| Compound | Case | Functional | Remark | Result |
|---|---|---|---|---|
| AlH(CH3)2 + SnCl4 → AlH(CH3)Cl + Sn(CH3)Cl3 (gas-phase ligand exchange) | - | ωB97X-D3(BJ) | - | Δ‡S at 298 K and 1 bar (singlet PES, referenced to separated reactants) -180.6 J/(mol K); vibrational zero-point component of Δ‡H on the singlet PES referenced to the separated reactants 7.3 kJ mol⁻¹ |
| MgO | Cu-for-Mg substitution, charge 0, spin 1/2, about D4h symmetry, nucleus: Cu with 6 O at 2.03 to 2.16 Å, part of the defect and with the most spin | HSE06 hybrid DFT | not checked against measurements | copper-63 quadrupolar coupling constant -145 MHz; η_Q 0.00 |